Ba2Bi2O5 in P2_1/c, P = 4.5 GPa; DFT-PBEsol; effective mass of electrons 0.54 mₑ